Calculated properties

- amorphous Ga2O3, Ga atom (neighbours O at 1.89, 1.91, 2.05 and 2.13 Å; nearest metal Ga at 3.10 Å; 1.77 Å from the defect) with the most spin in its sphere at an O vacancy (charge +1; the missing O was bonded to 3 Ga; nearest metals Ga at 1.8 Å, Ga at 1.9 Å, Ga at 2.6 Å, Ga at 3.1 Å and Ga at 3.5 Å): HSE06 on r2SCAN geometries (remark: not checked against measurements; a learned potential made the glass; this method's Ga and In couplings were 30 to 70% too small in two measured radicals; the isotropic part lacks core polarization; this form is never the stable one in HSE06) isotropic hyperfine coupling a_iso of gallium-69 2663 MHz, smallest-magnitude principal component of the ⁶⁹Ga HFC tensor 2604 MHz, principal ⁶⁹Ga HFCC (middle in magnitude) 2606 MHz, principal ⁶⁹Ga hyperfine coupling constant of largest magnitude 2778 MHz